Computed values

- bare Ru(0001), ordered monolayer of the carboxylic acid C12H22O2 (R-COOH → RCOO* + ½ H2, R = undec-10-enyl), 5.29 molecules per nm², 1 per cell: rev-vdW-DF2 (remark: this kind of calculation missed its lab check; such tilts were far too large) inclination of the molecular tails to the surface normal 8 deg
- pristine AlN(101̄0), ordered monolayer of the thiol C6H6S (R-SH → RS* + H*, R = phenyl, H* on a surface anion), surface density 3.24 molecules per nm², 1 in each cell: rev-vdW-DF2 (remark: this kind of calculation missed its lab check; such tilts were far too large) inclination of the molecular tails to the surface normal 51 deg
- bare rutile SnO2(110), ordered monolayer of the phosphonic acid C11H25O4P (R-PO(OH)2 → RPO3H* + H*, R = 11-hydroxyundecyl, H* on a surface anion), 2.33 molecules per nm², 1 per cell: rev-vdW-DF2 (remark: this kind of calculation missed its lab check; sensitive to the slab's thickness; such tilts were far too large; protons moved, so the layer isn't quite the equation's product) inclination of the molecular tails to the surface normal 66 deg
- bare (111)-oriented aluminum surface, ordered monolayer of the thiol C11H25NS (R-SH → RS* + ½ H2, R = 11-aminoundecyl), surface density 3.63 molecules per nm², 1 in each cell: rev-vdW-DF2 (remark: this kind of calculation missed its lab check; such tilts were far too large) inclination of the molecular tails to the surface normal 49 deg
- bare (110)-oriented tantalum surface, ordered monolayer of the phosphonic acid C10H6F17O3P (R-PO(OH)2 → RPO3* + H2, R = 1H,1H,2H,2H-perfluorodecyl), surface density 3.26 molecules per nm², 1 in each cell: rev-vdW-DF2 (remark: this kind of calculation missed its lab check; such tilts were far too large) inclination of the molecular tails to the surface normal 35 deg
- 4H-polytype SiC(0001) with every topmost Si atom bearing one OH, ordered monolayer of the aminosilane C10H16F9NSi (O-H* + R-SiMe2(NMe2) → O-SiMe2R* + HNMe2, R = 1H,1H,2H,2H-perfluorohexyl), surface density 3.05 molecules per nm², 1 in each cell: rev-vdW-DF2 (remark: this kind of calculation missed its lab check; on the hexagonally stacked one of this polytype's two terraces; such tilts were far too large) inclination of the molecular tails to the surface normal 17 deg
- bare (111)-oriented platinum surface, ordered monolayer of the alkyne C14H26 (R-C≡CH → RCC* + ½ H2, R = dodecyl), surface density 3.75 molecules per nm², 1 in each cell: rev-vdW-DF2 (remark: this kind of calculation missed its lab check; such tilts were far too large) inclination of the molecular tails to the surface normal 48 deg
- clean α-Al₂O₃(11̄02) surface, ordered monolayer of the alcohol C10H5F17O (R-OH → RO* + H*, R = 1H,1H,2H,2H-perfluorodecyl, H* on a surface anion), surface density 2.05 molecules per nm², 1 in each cell: rev-vdW-DF2 (remark: this kind of calculation missed its lab check; such tilts were far too large) inclination of the molecular tails to the surface normal 60 deg
- bare rutile TiO2(110), ordered monolayer of the thiol C6HF5S (R-SH → RS* + H*, R = pentafluorophenyl, H* on a surface anion), 2.61 molecules per nm², 1 per cell: rev-vdW-DF2 (remark: this kind of calculation missed its lab check; sensitive to the slab's thickness; such tilts were far too large) inclination of the molecular tails to the surface normal 49 deg
- bare monoclinic ZrO2(-111), ordered monolayer of the thiol C12H23F3S (R-SH → RS* + H*, R = 12,12,12-trifluorododecyl, H* on a surface anion), 2.25 molecules per nm², 1 per cell: rev-vdW-DF2 (remark: this kind of calculation missed its lab check; such tilts were far too large) inclination of the molecular tails to the surface normal 66 deg
- bare (111)-oriented gold surface, ordered monolayer of the sulfonic acid C10H5F17O3S (R-SO3H → RSO3* + ½ H2, R = 1H,1H,2H,2H-perfluorodecyl), surface density 2.29 molecules per nm², 1 in each cell: rev-vdW-DF2 (remark: this kind of calculation missed its lab check; such tilts were far too large; without the herringbone reconstruction) inclination of the molecular tails to the surface normal 56 deg
- pristine GaN(101̄0), ordered monolayer of the phosphonic acid C11H23O3P (R-PO(OH)2 → RPO3H* + H*, R = undec-10-enyl, H* on a surface anion), surface density 3.04 molecules per nm², 1 in each cell: rev-vdW-DF2 (remark: this kind of calculation missed its lab check; such tilts were far too large; protons moved, so the layer isn't quite the equation's product) inclination of the molecular tails to the surface normal 58 deg
- bare WC(0001), ending in W, ordered monolayer of the phosphonic acid C6H7O3P (R-PO(OH)2 → RPO3H* + ½ H2, R = phenyl), surface density 3.42 molecules per nm², 1 in each cell: rev-vdW-DF2 (remark: this kind of calculation missed its lab check; such tilts were far too large) inclination of the molecular tails to the surface normal 1 deg